{"formula": "WSSe", "sg": "Cm", "xc": "PBE+D3(BJ)", "unit cell dimension a [Å]": 25.59, "length of lattice vector b [Å]": 3.217, "lattice parameter c [Å]": 5.568, "density ρ [g/cm³]": 8.757, "⟨d_NN⟩ [Å]": 2.450, "conventional unit cell angle β [degrees]": 102.6}
{"formula": "AlGaNP", "sg": "P3m1, No. 156", "case": "Sn_Ga (next to 4 N), sublattice concentration 1/8", "xc": "PBEsol", "unit cell dimension a [Å]": 3.556, "lattice parameter c [Å]": 11.64, "avg. dopant–NN distance (4 neighbors) [Å]": 2.196, "atomic volume change ΔΩ/Ω_0 [%]": 2.639}
{"formula": "Ga4B2P5Sb", "sg": "P3m1, No. 156", "case": "Hg_Ga (site 2 of 4), sublattice concentration 1/16", "xc": "PBE", "unit cell dimension a [Å]": 3.743, "lattice parameter c [Å]": 18.87, "avg. dopant–NN distance (4 neighbors) [Å]": 2.453, "atomic volume change ΔΩ/Ω_0 [%]": 1.035}
{"formula": "GeC3", "sg": "Imm2, No. 44", "xc": "PBEsol", "unit cell dimension a [Å]": 2.830, "length of lattice vector b [Å]": 9.670, "lattice parameter c [Å]": 5.048, "density ρ [g/cm³]": 5.224, "⟨d_NN⟩ [Å]": 1.634, "separation of the closest pair of atoms [Å]": 1.523}
{"formula": "ordered ZnS0.5Te0.5", "sg": "R3m, No. 160", "case": "Ga_Zn (next to 3 S and 1 Te), 7.14% Ga-doped", "xc": "PBEsol", "unit cell dimension a [Å]": 4.079, "lattice parameter c [Å]": 19.78, "avg. dopant–NN distance (4 neighbors) [Å]": 2.613, "atomic volume change ΔΩ/Ω_0 [%]": 1.368}
{"formula": "ordered Si0.5Ge0.5", "sg": "Pmma, No. 51", "case": "In_Si, sublattice concentration 1/16", "xc": "r2SCAN", "unit cell dimension a [Å]": 3.952, "length of lattice vector b [Å]": 3.947, "lattice parameter c [Å]": 5.574, "avg. dopant–NN distance (4 neighbors) [Å]": 2.553, "atomic volume change ΔΩ/Ω_0 [%]": 1.890}
{"formula": "TaWS2Se2", "sg": "P-6m2", "case": "N substituting for S, 1 in 8", "xc": "PBE+D3(BJ)", "unit cell dimension a [Å]": 3.270, "lattice parameter c [Å]": 12.39, "avg. dopant–NN distance (3 neighbors) [Å]": 2.037, "atomic volume change ΔΩ/Ω_0 [%]": -1.034}
{"formula": "MgZn3O4", "sg": "Pm", "xc": "PBE", "unit cell dimension a [Å]": 5.261, "length of lattice vector b [Å]": 3.292, "lattice parameter c [Å]": 5.678}